Calculated properties

According to r2SCAN ΔSCF, the Be-N pair (Be_B–N_B) in h-boron nitride (at the measured lattice, charge +1, atom: B with 3 N at 1.42 to 1.51 Å, 2.5 Å from the defect) (remark: such values missed their lab check, which had only other elements) has a B 1s XPS chemical shift relative to the defect-free host of 1.85 eV, an initial-state B 1s binding-energy shift with respect to the pristine crystal of 1.94 eV and a final-state term of the B 1s CLS (referenced to the defect-free bulk) of -0.09 eV.
At the PBEsol ΔSCF on r2SCAN geometries level, the Al-B pair (Al_Mg–B_Mg) in B1 magnesium oxide (charge +2, atom: B with 3 O at 1.41 Å and 3 Mg at 2.44 to 2.45 Å, part of the defect) (remark: such values missed their lab check, which had only other elements) shows a B 1s XPS chemical shift vs. B on the Mg site (q = +1) of 0.27 eV.